{"formula": "Fe5Pt4", "sg": "I4/mmm", "xc": "r2SCAN with spin–orbit coupling", "orbital moments (spins along c, Pt) [μB]": 0.092, "orbital moments (spins along a, Pt) [μB]": 0.086}
{"formula": "MnTa2Se6", "sg": "C2/m", "xc": "r2SCAN with spin–orbit coupling", "orbital moments (spins along b, Mn) [μB]": 0.020, "orbital moments (spins along [1 0 −0.56], Mn) [μB]": 0.027, "orbital moments (spins along [1 0 −0.56], Ta) [μB]": -0.019}
{"formula": "CaN", "sg": "C2/m", "case": "600 K", "xc": "r2SCAN", "median lifetime (heat carriers) [ps]": 2.0}
{"formula": "aluminum antimonide (AlSb)", "xc": "revTPSS", "isotropic shear modulus [GPa]": 29.6, "isotropic Young's modulus [GPa]": 75.0, "isotropic Poisson's ratio": 0.267, "elastic constant C11 [GPa]": 80.9, "elastic constant C12 [GPa]": 40.0, "elastic constant C13 [GPa]": 40.0, "experimental value": "shear modulus 31.1 GPa (zincblende, isotropic polycrystal average), Young's modulus 79.4 GPa (zincblende, isotropic polycrystal average), Poisson's ratio 0.26 (polycrystal, 298 K), C11 89.4 GPa (cubic ZnS structure), C12 43.41 GPa (zinc blende, 300 K)"}
{"formula": "melt-quenched amorphous Ni–Si (80 at.% Ni and 20 at.% Si)", "xc": "r2SCAN", "remark": "a learned potential made the glass", "Young's modulus [GPa]": 130.591}
{"formula": "Sc2WO6", "sg": "P42/mnm", "case": "Zr-on-Sc substitution (Zr_{Sc}), at the defect's most favorable μ limit", "xc": "r2SCAN with HSE06 band edges", "remark": "further charges may be stable", "formation energy with Fermi level at valence band top (charge 0) [eV]": 0.54}
{"formula": "Mn2IrO6", "sg": "Pnnm", "xc": "r2SCAN+U", "quadrupole coupling size (Ir) [MHz]": 422, "highest NQR line (Ir) [MHz]": 216}
{"formula": "AgMoO2(PO4)", "sg": "P21/c", "case": "Nb on Mo's site, site 4e at 0.38 0.6 0.13, in the growth that favours it most", "xc": "r2SCAN with HSE06 band edges", "formation energy with Fermi level in mid gap [eV]": 1.25}